DFT results

Compound  Symmetry  Method  Enthalpy of formation [eV atom⁻¹]  lab value
scandium chromium oxide Sc3CrO6  R-3, #148  revPBE+D3  -3.1  -
cobalt tin sulfide Co3Sn2S2  R-3m, #166  HSE06+D3  -0.4  -
orthorhombic GeS2  -  rVV10  -0.3  GeS2 (phase not stated): formation enthalpy = -125.4 kJ/mol (298 K)
orthorhombic SnCd2O4  -  vdW-DF3-opt2  -1.5  -